DFT results

formula & system & theory & remark & number of electrons the electrode gains from the defect, from Bader analysis \\
\hline
O vacancy in a sandwich of monoclinic HfO₂(010) between TiN(001) electrodes & 4.4 angstrom from the electrode's outer atomic plane at interface no. 1, inside monoclinic HfO₂, bonding partners 4 Hf, 9.4×10¹³ per square centimetre & LAK & one site in one model & 0.01 \\